CoRuRh6 in P4/mmm was studied in r2SCAN, where its magnitude of the Ru quadrupole coupling constant equals 6.10 MHz and its Ru NQR frequency ν_NQR (highest line) equals 1.83 MHz.
Within r2SCAN, Sc4MgPdGa2 in R-3m is found to have a magnitude of the Pd quadrupole coupling constant of 88.1 MHz, a Pd NQR frequency ν_NQR (highest line) of 26.4 MHz, an electric field gradient Vzz at Ga of 0.32 ×10²¹ V/m², an EFG asymmetry parameter η at the Ga site of 0.00, a magnitude of the Ga quadrupole coupling constant of 1.33 MHz and a Ga NQR frequency ν_NQR (highest line) of 0.665 MHz.
LaRu2Ga5 in Immm was studied in r2SCAN, where its magnitude of the Ru quadrupole coupling constant equals 57.6 MHz and its Ru NQR frequency ν_NQR (highest line) equals 17.2 MHz.
Within r2SCAN, Mg2Zn3Al2 in C2/m is found to have a magnitude of the Al quadrupole coupling constant of 1.57 MHz and an Al NQR frequency ν_NQR (highest line) of 0.440 MHz.
Hf2ZrO in Pnna was studied in r2SCAN, where its magnitude of the Zr quadrupole coupling constant equals 16.2 MHz, its Zr NQR frequency ν_NQR (highest line) equals 4.29 MHz, its electric field gradient Vzz at O equals 0.67 ×10²¹ V/m², its EFG asymmetry parameter η at the O site equals 0.78, its magnitude of the O quadrupole coupling constant equals 0.414 MHz and its O NQR frequency ν_NQR (highest line) equals 0.113 MHz.
Within r2SCAN, YRh2B in P6222 is found to have a magnitude of the B quadrupole coupling constant of 1.02 MHz and a B NQR frequency ν_NQR (highest line) of 0.579 MHz.
Within r2SCAN, Ni5Zn2GaB2 in P4/mbm is found to have a magnitude of the Ga quadrupole coupling constant of 9.10 MHz, a Ga NQR frequency ν_NQR (highest line) of 4.55 MHz, an electric field gradient Vzz at B of -0.66 ×10²¹ V/m², an EFG asymmetry parameter η at the B site of 0.62, a magnitude of the B quadrupole coupling constant of 0.650 MHz and a B NQR frequency ν_NQR (highest line) of 0.345 MHz.
Within r2SCAN, SrCuGaSi2 in I-4m2 is found to have a magnitude of the Cu quadrupole coupling constant of 12.9 MHz, a Cu NQR frequency ν_NQR (highest line) of 6.45 MHz, an electric field gradient Vzz at Ga of -5.03 ×10²¹ V/m², an EFG asymmetry parameter η at the Ga site of 0.00, a magnitude of the Ga quadrupole coupling constant of 20.8 MHz and a Ga NQR frequency ν_NQR (highest line) of 10.4 MHz.
Within r2SCAN, ZrGaSi in Cmcm is found to have a magnitude of the Ga quadrupole coupling constant of 13.7 MHz, a Ga NQR frequency ν_NQR (highest line) of 6.90 MHz, an electric field gradient Vzz at Si of 4.10 ×10²¹ V/m² and an EFG asymmetry parameter η at the Si site of 0.68.
Within r2SCAN+rVV10, C8H24N2O4S in P42/nmc is found to have a magnitude of the N quadrupole coupling constant of 0.136 MHz, a N NQR frequency ν_NQR (highest line) of 0.132 MHz, an electric field gradient Vzz at S of -0.015 ×10²¹ V/m², an EFG asymmetry parameter η at the S site of 0.00, a magnitude of the S quadrupole coupling constant of 0.025 MHz and a S NQR frequency ν_NQR (highest line) of 0.013 MHz.
Within r2SCAN+rVV10, Mn2CrSe6 in C2/m is found to have a magnitude of the Cr quadrupole coupling constant of 1.41 MHz and a Cr NQR frequency ν_NQR (highest line) of 0.746 MHz.
Ca2VN3 in Cmc21 was studied in r2SCAN, where its magnitude of the V quadrupole coupling constant equals 5.65 MHz and its V NQR frequency ν_NQR (highest line) equals 1.10 MHz.